GGA-PBEsol run on ordered In0.5Ga0.5P0.25As0.75 (Pm, #6), -3.6% (001) biaxial strain finished: cell parameter a = 5.589 Å, b-axis length = 3.955 Å, length of lattice vector c = 8.480 Å, density = 5.535 g/cm^3, mean NN distance = 2.430 Å, min. P–1NN distance = 2.351 Å
GGA-PBE run on Dy8MnGa3 (P63mc, #186) finished: cell parameter a = 10.07 Å, length of lattice vector c = 6.881 Å
GGA-PBEsol run on Ni2RuCuAl2 (P-4m2, #115), at 20 GPa finished: cell parameter a = 3.930 Å, length of lattice vector c = 5.124 Å, density = 7.050 g/cm^3, mean NN distance = 2.304 Å, min. Ni–1NN distance = 2.324 Å, longest center-to-vertex distance in the Ni coordination polyhedron = 2.783 Å
GGA-PBEsol run on Ta2Ga3 (P4/m) finished: cell parameter a = 6.306 Å, length of lattice vector c = 3.987 Å, density = 11.96 g/cm^3, mean NN distance = 2.632 Å
GGA-PBEsol run on ordered Ge0.125Si0.875 (Cm, #8), +2.4% (001) biaxial strain finished: cell parameter a = 13.13 Å, b-axis length = 3.962 Å, length of lattice vector c = 6.614 Å, density = 2.647 g/cm^3, mean NN distance = 2.376 Å, min. Ge–1NN distance = 2.413 Å
DFT-LDA run on KGe3P3 (Pmc21), -1.2% biaxial strain in the (001) plane finished: cell parameter a = 3.570 Å, b-axis length = 8.808 Å, length of lattice vector c = 10.47 Å, density = 3.530 g/cm^3, mean NN distance = 2.446 Å, min. Ge–1NN distance = 2.307 Å
GGA-PBEsol run on BaSrBi (I4/mmm, #139), +1% (001) biaxial strain finished: cell parameter a = 5.116 Å, length of lattice vector c = 18.45 Å, density = 5.967 g/cm^3, mean NN distance = 3.430 Å, min. Bi–1NN distance = 3.336 Å, longest center-to-vertex distance in the Bi coordination polyhedron = 3.700 Å
GGA-PBE run on LiAgB2Si2 (P-3m1), at 4.5 GPa finished: cell parameter a = 3.399 Å, length of lattice vector c = 7.704 Å, density = 4.149 g/cm^3, mean NN distance = 2.215 Å, min. Ag–1NN distance = 2.827 Å, longest center-to-vertex distance in the Ag coordination polyhedron = 2.904 Å